| Compound | Symmetry | Functional | Plasma frequency [eV] | Square root of the mean-square Fermi velocity [×10⁵ m/s] | Electrical resistivity times electron MFP [×10⁻¹⁶ Ω m²] | Smallest principal plasma frequency [eV] | Largest principal plasma frequency [eV] | Product of bulk resistivity and mean free path (ρ<sub>0λ</sub>) along the optimal axis [×10⁻¹⁶ Ω m²] |
|---|---|---|---|---|---|---|---|---|
| orthorhombic La<sub>3</sub>Rh<sub>2</sub>Pd<sub>2</sub>Ge<sub>4</sub> | Immm, No. 71 | r²SCAN | 2.76 | 3.18 | 22.8 | 2.38 | 3.34 | 14.7 |
| orthorhombic La<sub>3</sub>Pd<sub>4</sub>P<sub>4</sub> | Immm, No. 71 | r²SCAN | 2.44 | 3.70 | 31.8 | 1.11 | 2.90 | 21.8 |
| monoclinic Ba<sub>8</sub>PtN<sub>2</sub> | C2/m, No. 12 | r2SCAN+rVV10 | 1.23 | 2.55 | 91.7 | 0.94 | 1.57 | 61.3 |
| monoclinic La<sub>3</sub>IrIn | P2<sub>1</sub>/m, No. 11 | r²SCAN | 2.34 | 2.85 | 27.6 | 2.02 | 2.84 | 19.5 |
| monoclinic Zr<sub>4</sub>Ti<sub>2</sub>In<sub>3</sub>N<sub>3</sub> | C2/c, No. 15 | r²SCAN | 2.77 | 3.25 | 22.4 | 2.70 | 2.82 | 20.2 |
| orthorhombic Ni<sub>3</sub>Rh<sub>2</sub>Cu | Fddd, No. 70 | r²SCAN | 3.70 | 2.67 | 12.5 | 3.37 | 3.89 | 11.7 |
| orthorhombic La<sub>6</sub>Pd<sub>2</sub>In | Immm, No. 71 | r²SCAN | 2.08 | 2.52 | 30.6 | 2.02 | 2.18 | 29.3 |
| monoclinic Nb<sub>2</sub>Te<sub>2</sub>S | P2<sub>1</sub>/m, No. 11 | r²SCAN | 1.90 | 2.94 | 42.2 | 1.21 | 2.73 | 21.6 |